ScHfMnCo3 (R3m) / r2SCAN+rVV10 / net magnetic moment: 0.89 μB per atom
Ba2Mn(OH)6 (P21/c) / r2SCAN+U / largest atomic moment: 4.22 μB / magnetisation: 0.00 T / lead of parallel spins over the best other order: -2 meV per magnetic atom
triclinic AlPO4 (aluminum phosphate) (P-1) / a fit to the RPA's screening (on r2SCAN's bands) / inverse range of the screening: 1.42 Å⁻¹
orthorhombic K2CuSb (Cmcm), ISPIN = 1 / r²SCAN / computed least direct gap: 1.49 eV